Computed values

Compound & Symmetry & Theory & Result \\
\hline
palladium silicide & I4/mmm, No. 139 & DFT (r2SCAN) & λ × mean-squared phonon energy 128 meV²; logarithmic average phonon frequency ω$_{log}$ in r2SCAN, including any spin-orbit correction 15.2 meV \\
Pr$_3$In$_2$Sn$_3$ intermetallic & Cmcm, No. 63 & DFT (r2SCAN) & λ × mean-squared phonon energy 39.5 meV²; r2SCAN logarithmically averaged phonon energy ħω_log 10.7 meV \\
YPt7Ge2 & I4/mmm & DFT (r2SCAN) & λ × mean-squared phonon energy 38.5 meV²; r2SCAN logarithmically averaged phonon energy ħω_log 11.8 meV \\
Ba$_{12}$Pd$_5$Cu intermetallic & C2/m, No. 12 & DFT (r2SCAN) & λ × mean-squared phonon energy 10.3 meV²; r2SCAN logarithmically averaged phonon energy ħω_log 5.6 meV \\
SrAuGa intermetallic & Imm2, No. 44 & Eliashberg theory (on r²SCAN's linear response, with PBEsol's spin-orbit correction) & λ × mean-squared phonon energy 64.5 meV²; logarithmic average phonon frequency ω$_{log}$ in r2SCAN, including any spin-orbit correction 9.5 meV \\
D022-TiGa$_3$ & - & DFT (r2SCAN) & λ × mean-squared phonon energy 110 meV²; logarithmic average phonon frequency ω$_{log}$ in r2SCAN, including any spin-orbit correction 18.8 meV \\
YPtGa intermetallic & Pnma, No. 62 & Eliashberg theory (on r²SCAN's linear response, with PBEsol's spin-orbit correction) & λ × mean-squared phonon energy 85.3 meV²; logarithmic average phonon frequency ω$_{log}$ in r2SCAN, including any spin-orbit correction 10.7 meV \\
Y$_3$MgO (yttrium magnesium oxide) & Pm$\bar{3}$m, No. 221 & DFT (r2SCAN) & λ × mean-squared phonon energy 125 meV²; logarithmic average phonon frequency ω$_{log}$ in r2SCAN, including any spin-orbit correction 19.3 meV \\
Pd$_3$CuGa$_4$ intermetallic & R3, No. 146 & DFT (r2SCAN) & λ × mean-squared phonon energy 53 meV²; r2SCAN logarithmically averaged phonon energy ħω_log 12.8 meV \\
YMg$_4$Pd intermetallic & Pmma, No. 51 & DFT (r2SCAN) & λ × mean-squared phonon energy 98.6 meV²; logarithmic average phonon frequency ω$_{log}$ in r2SCAN, including any spin-orbit correction 13.6 meV \\
NiPd$_3$Si$_4$ (nickel palladium silicide) & P2$_1$/m, No. 11 & DFT (r2SCAN) & λ × mean-squared phonon energy 188 meV²; r2SCAN logarithmically averaged phonon energy ħω_log 18.0 meV \\
dizirconium silicide & I4/mcm, No. 140 & DFT (r2SCAN) & λ × mean-squared phonon energy 132 meV²; logarithmic average phonon frequency ω$_{log}$ in r2SCAN, including any spin-orbit correction 21.4 meV \\
Cu$_5$Zn$_2$Ge (copper zinc germanide) & I4/mmm, No. 139 & DFT (r2SCAN) & λ × mean-squared phonon energy 84.5 meV²; r2SCAN logarithmically averaged phonon energy ħω_log 14.0 meV \\
LaMg$_{11}$Rh intermetallic & C2/m, No. 12 & DFT (r2SCAN) & λ × mean-squared phonon energy 115 meV²; logarithmic average phonon frequency ω$_{log}$ in r2SCAN, including any spin-orbit correction 14.6 meV \\
Pt7Sb & Fm-3m & Eliashberg theory (on r²SCAN's linear response, with PBEsol's spin-orbit correction) & λ × mean-squared phonon energy 58.9 meV²; logarithmic average phonon frequency ω$_{log}$ in r2SCAN, including any spin-orbit correction 7.5 meV \\
Y$_8$C$_3$OS$_4$ & R$\bar{3}$m, No. 166 & DFT (r2SCAN) & λ × mean-squared phonon energy 337 meV²; logarithmic average phonon frequency ω$_{log}$ in r2SCAN, including any spin-orbit correction 27.3 meV \\
TiV$_2$Mo$_3$B$_4$ (titanium vanadium molybdenum boride) & Amm2, No. 38 & DFT (r2SCAN) & λ × mean-squared phonon energy 394 meV²; logarithmic average phonon frequency ω$_{log}$ in r2SCAN, including any spin-orbit correction 34.3 meV \\
Tb$_5$AsSe$_5$ & C2/m, No. 12 & DFT (r2SCAN) & λ × mean-squared phonon energy 67.5 meV²; logarithmic average phonon frequency ω$_{log}$ in r2SCAN, including any spin-orbit correction 13.7 meV \\
B31 nickel monosilicide & - & DFT (r2SCAN) & λ × mean-squared phonon energy 195 meV²; logarithmic average phonon frequency ω$_{log}$ in r2SCAN, including any spin-orbit correction 24.4 meV \\
Pd$_3$Zn$_4$ intermetallic & Immm, No. 71 & DFT (r2SCAN) & λ × mean-squared phonon energy 56.1 meV²; logarithmic average phonon frequency ω$_{log}$ in r2SCAN, including any spin-orbit correction 11.9 meV \\
Sc$_2$SiSe & Cmcm, No. 63 & DFT (r2SCAN) & λ × mean-squared phonon energy 178 meV²; logarithmic average phonon frequency ω$_{log}$ in r2SCAN, including any spin-orbit correction 22.8 meV \\
CsAgSn3 & I4mm & Eliashberg theory (on r²SCAN's linear response, with PBEsol's spin-orbit correction) & λ × mean-squared phonon energy 64.3 meV²; logarithmic average phonon frequency ω$_{log}$ in r2SCAN, including any spin-orbit correction 8.0 meV \\
Pd$_7$InAs$_2$ (palladium indium arsenide) & I4/mmm, No. 139 & DFT (r2SCAN) & λ × mean-squared phonon energy 66.3 meV²; logarithmic average phonon frequency ω$_{log}$ in r2SCAN, including any spin-orbit correction 10.0 meV \\
NiRu$_3$Al$_4$ intermetallic & Pmmm, No. 47 & DFT (r2SCAN) & λ × mean-squared phonon energy 167 meV²; logarithmic average phonon frequency ω$_{log}$ in r2SCAN, including any spin-orbit correction 22.7 meV \\
CaSc$_4$Rh$_5$ intermetallic & P4/mmm, No. 123 & DFT (r2SCAN) & λ × mean-squared phonon energy 39.8 meV²; logarithmic average phonon frequency ω$_{log}$ in r2SCAN, including any spin-orbit correction 17.7 meV \\
C49 zirconium disilicide & - & DFT (r2SCAN) & λ × mean-squared phonon energy 226 meV²; logarithmic average phonon frequency ω$_{log}$ in r2SCAN, including any spin-orbit correction 27.7 meV \\
Ba$_2$Nb$_5$O$_9$ (barium niobium oxide) & P4/mmm, No. 123 & DFT (r2SCAN) & λ × mean-squared phonon energy 363 meV²; logarithmic average phonon frequency ω$_{log}$ in r2SCAN, including any spin-orbit correction 33.3 meV \\
Ti$_2$GaGe$_3$ (titanium gallium germanide) & Amm2, No. 38 & DFT (r2SCAN) & λ × mean-squared phonon energy 131.4 meV²; r2SCAN logarithmically averaged phonon energy ħω_log 20.8 meV \\
silicon telluride & P$\bar{3}$1m, No. 162 & Eliashberg theory (on r²SCAN's linear response, with PBEsol's spin-orbit correction) & λ × mean-squared phonon energy 173 meV²; logarithmic average phonon frequency ω$_{log}$ in r2SCAN, including any spin-orbit correction 10.2 meV \\
ZrGa intermetallic & I4$_1$/amd, No. 141 & DFT (r2SCAN) & λ × mean-squared phonon energy 92.7 meV²; logarithmic average phonon frequency ω$_{log}$ in r2SCAN, including any spin-orbit correction 17.1 meV \\
A15 W$_3$Si & Pm$\bar{3}$n, No. 223 & Eliashberg theory (on r²SCAN's linear response, with PBEsol's spin-orbit correction) & λ × mean-squared phonon energy 203 meV²; logarithmic average phonon frequency ω$_{log}$ in r2SCAN, including any spin-orbit correction 18.1 meV \\
Cs$_3$Ag$_7$ intermetallic & Cmmm, No. 65 & DFT (r2SCAN) & λ × mean-squared phonon energy 19.6 meV²; logarithmic average phonon frequency ω$_{log}$ in r2SCAN, including any spin-orbit correction 6.3 meV \\